DFT results

Crystal	System	Functional	Remark	log10 of the unblocked reaction probability per gas-surface encounter at 300 °C (no blocking by the layer)
the reaction Si2H6* → SiH3SiH2* + H* on Ru(0001) precovered with 2.5 acac per nm²	1.59 nm² cell, acac: acetylacetonate	harmonic transition-state theory on r²SCAN+rVV10//rev-vdW-DF2	the same calculation in rev-vdW-DF2 missed its lab check on clean surfaces' barriers; any barrier to entering the layer is left out	0.0
reaction Rh(MeCp)(chd)* → Rh(MeCp)* + chd* on Rh(211) precovered with 1.7 (MeCp) per nm²	1.78 nm² cell, chd: 1,3-cyclohexadiene	harmonic transition-state theory on r²SCAN+rVV10//rev-vdW-DF2	the same calculation in rev-vdW-DF2 missed its lab check on clean surfaces' barriers; the layer has a lower arrangement that the search missed; DFT didn't follow the whole path; the slab's lower magnetic state isn't used; may be too fast, as any rise to the separated fragments isn't counted	0.0
the reaction Ir(CH2CHCHCH2)(Cp)* → Ir(CH2CHCHCH2)* + (Cp)* on Ir(211) precovered with 7.7 NH per nm²	1.82 nm² cell	harmonic transition-state theory on optB88-vdW//rev-vdW-DF2	the same calculation in rev-vdW-DF2 missed its lab check on clean surfaces' barriers; any barrier to entering the layer is left out; may be too fast, as any rise to the separated fragments isn't counted	-1.3
reaction Mo(CH2CHCH2)Cp(CO)2* → Mo(CH2CCH2)Cp(CO)2* + H* on Mo(321) precovered with 10.8 H per nm²	surface cell area 1.67 nm²	harmonic transition-state theory on optB88-vdW//rev-vdW-DF2	the same calculation in rev-vdW-DF2 missed its lab check on clean surfaces' barriers; the barrier may be too low, as DFT didn't follow the whole path; may be too fast, as any rise to the separated fragments isn't counted	0.0